rVV10 predicts that MnIrO4 (P2/m, no. 10) (-1% biaxial strain in the (100) plane) has a net moment of 0.4 μB/atom. MS1 gives NbMoO5 (Amm2, no. 38) (at 2 GPa) a net moment of 0.1 μB/atom. BLYP predicts that Tl2MnSnTe4 (I-42m, no. 121) (-2% biaxial strain in the (001) plane) has a net moment of 0.0 μB/atom. optB88-vdW+SOC gives GaPdMn2N (P4/mmm, no. 123) (on the lattice of FePdMn2N) a net moment of 1.1 μB/atom. AM05 predicts that Ni2CrTaO6 (R3, no. 146) has a net moment of 0.3 μB/atom. DFT-PBEsol gives Co2Pd8Ga (C2/m) a net moment of 0.5 μB/atom. MS-PBEl predicts that CoAg2CuSn2 (Immm, no. 71) (remark: not the ground state) has a net moment of 0.2 μB/atom. AM05 gives TiPtIn (P-62m, no. 189) a net moment of 0.0 μB/atom.